{"compound": "F diffusion along the coincidence interface of Rh(111) with N-terminated wurtzite AlN(000-1)", "system": "4:3 supercell match, relative rotation 30°, with the strain (-0.1% and -0.1%) applied to AlN", "method": "DFT-PBEsol", "remark": "the same calculation in r2SCAN missed its lab check; an idealized interface", "relative stability of substitutional F (energy above the lowest-energy F state there) [eV]": 0.13, "energy of the F_Rh–v_Rh pair above the most favourable F configuration there [eV]": 0.00}
{"compound": "CH3CH2OH adsorbed on Ru(0001) precovered with 1.3 dmpd per nm²", "system": "1.59 nm² cell, dmpd: 2,4-dimethylpentadienyl", "method": "RPBE//rev-vdW-DF2", "remark": "the same calculation in rev-vdW-DF2 missed its lab check on clean surfaces", "ΔE_ads (negative for stable adsorption) [eV]": 0.15}
{"compound": "IrCp(CO)2 adsorbed on Ir(111) precovered with 3.7 NH per nm²", "system": "simulation cell of 1.61 nm² in the surface plane", "method": "rev-vdW-DF2", "remark": "an adsorbate's ring lies on the surface, and has nearly left its metal; the layer has a lower arrangement that the search missed; the search may have missed a lower arrangement of the layer", "Bader charge on the adsorbate (net) [e]": -0.43, "ΔWF on adsorption [eV]": 0.10, "highest unscaled harmonic adsorbate frequency ω_max [cm-1]": 3081}
{"compound": "amorphous InZnO_x (In/Zn = 1/3)", "system": "In atom (bonded to 5 O; 3.42 Å from the defect) at an O vacancy (charge +2; the missing O was bonded to 2 In and 2 Zn; nearest metals Zn at 2.1 Å, Zn at 2.5 Å, In at 2.5 Å, Zn at 2.9 Å and In at 2.9 Å)", "method": "HSE06 on r²SCAN geometries", "remark": "such values missed their lab check, which had only other elements; a learned potential made the glass; includes a lasting rearrangement of the glass; the sign means little, as η is near 1", "C_Q(¹¹⁵In) [MHz]": 230}
{"compound": "diamond-cubic Ge", "space_group": "Fd-3m", "system": "S on Ge's site next to interstitial O, at the measured lattice, charge +1, spin 1/2, about C1 symmetry, nucleus: Ge with 3 Ge at 2.43 to 2.45 Å, with the most spin", "method": "DFT-HSE06", "remark": "the isotropic part lacks core polarization", "germanium-73 hyperfine tensor eigenvalue closest to zero [MHz]": -159, "⁷³Ge hyperfine principal value A_2 (ordered by magnitude) [MHz]": -159, "largest-magnitude principal value of the ⁷³Ge hyperfine tensor [MHz]": -220}
{"compound": "O on N's site with added H near the interface of pseudomorphic Al0.25Ga0.75N on GaN(0001)", "system": "3.4 Å into the Al0.25Ga0.75N from interface 1, the Ga face, (0001), of GaN against Al0.25Ga0.75N", "method": "HISS", "remark": "one site in one model; its depth differs with its charge; not checked against measurements", "reaction energy ΔE of passivation by atom exchange with H2 molecules, for a Fermi level in the middle of the GaN band gap (ΔE < 0 if exothermic) [eV]": 1.08}
{"compound": "adsorbate-free Cu(111)", "system": "C atom (bonded to H and C, and to 3 Cu of the surface; one of 2 alike) of intact adsorbed C2H2, surface concentration Γ = 1.14 nm⁻²", "method": "RPBE ΔSCF on r²SCAN+rVV10 geometries", "remark": "not checked against measurements", "C 1s core-level shift relative to C bonded to H and C in gas-phase C2H2 (adsorbate-free surface's work function added) [eV]": -3.05}
{"compound": "tetragonal TiAl", "space_group": "P4/mmm", "system": "freestanding 0.56-nm-diameter nanowire oriented along the [100] direction, Al3Ti3 repeat unit of 6 atoms, indices of the 4-atom cell", "method": "DFT-r2SCAN", "remark": "magnetic here, unlike the bulk, perhaps spuriously", "mean relative bond-length change Δd/d_0 on relaxing the ideal bulk-truncated structure [%]": -3.8, "maximum internuclear distance across the wire [Å]": 4.3}
{"compound": "Pca2_1 ZrO2 (001) slab in vacuum (6 cation layers)", "system": "polar c axis, 1 H2O adsorbed on each surface per 27 Å² cell, surfaces labeled by the as-cut polarization", "method": "PBEsol on r²SCAN+rVV10 geometries", "remark": "not checked against measurements; the film left that phase as it relaxed, and what it became depends on the search; sensitive to the arrangement of H", "vacuum level difference between the polar faces (positive minus negative) [eV]": -0.42}
{"compound": "atomic Cl adsorbed on Si-terminated CoSi2(111) precovered with 4.0 (Cp) per nm²", "system": "simulation cell of 1.49 nm² in the surface plane", "method": "optB88-vdW//rev-vdW-DF2", "remark": "the same calculation in rev-vdW-DF2 missed its lab check on clean surfaces; the surface itself rearranges; the layer rearranges into a lower form than its reference; the clean surface's cell may differ in width", "adsorption energy difference from the bare surface (positive if weaker) [eV]": -0.20}
{"compound": "the gas-phase abstraction Pt(CH3)2(cod) + Br → Pt(cyclo[CH2CH2CHCHCH2CHCHCH])(CH3)2 + HBr", "system": "cod: 1,5-cyclooctadiene", "method": "PBE0-D3(BJ)//ωB97X-D3(BJ)", "remark": "the same calculation in ωB97M-V missed its lab check on transition metals' reaction enthalpies", "enthalpy change from reactants to products at 298 K [kJ mol⁻¹]": 0.8}
{"compound": "gas-phase reaction SiHCl3 + (CH3)3CNH2 → SiHCl2NHC(CH3)3 + HCl", "method": "transition-state theory with Eckart tunneling on CCSD(T)//ωB97X-D3(BJ)", "remark": "the same calculation in ωB97M-V missed its lab check on rates", "log10 of the high-pressure-limit rate constant (cm³ molecule⁻¹ s⁻¹) at 100 °C": -20.6, "log10 of the high-pressure-limit rate constant (cm³ molecule⁻¹ s⁻¹) at 200 °C": -19.6, "log10 of the high-pressure-limit rate constant (cm³ molecule⁻¹ s⁻¹) at 300 °C": -18.9, "log10 of the high-pressure-limit rate constant (cm³ molecule⁻¹ s⁻¹) at 400 °C": -18.4}